substrate-free HfO₂ film with a thickness of 8 cation layers, cut parallel to the (011) plane of the polar Pca21 crystal, polar axis c, with 3 × (O added as a peroxide) on each face per 37 Å² cell by r2SCAN+rVV10 (remark: not checked against measurements; includes the effect of the field from its faces' net charge; the bare film is only metastable) -> energy to add oxygen from O₂ to the adsorbate-free film as peroxide, per added atom (negative if downhill) 0.375 eV
a free-standing (011) film of 8 cation layers cut from polar orthorhombic (Pca21) Hf0.5Zr0.5O2, polar axis c, Hf and Zr in alternate planes, with 3 HF taken up on each face per 37 Å² cell by PBEsol on r2SCAN+rVV10 geometries (remark: not checked against measurements; includes the effect of the field from its faces' net charge; the bare film is only metastable) -> total-energy change on adsorption per HF added to the pristine slab (negative if stabilizing) -1.853 eV
substrate-free ZrO₂ film with a thickness of 8 cation layers, cut parallel to the (101) plane of the polar Pca21 crystal, polar axis c, 1×2 cell, with 1 × (O²⁻ added on the positive face and O²⁻ taken off on the negative face) per 74 Å² cell by r2SCAN+rVV10 (remark: not checked against measurements; the bare film is only metastable) -> energy change relative to the bare film per pair of surface charges added (negative = favorable) -1.742 eV, shift in bulk-based ionization potential from the bare-slab value (averaged over both surfaces) -0.23 eV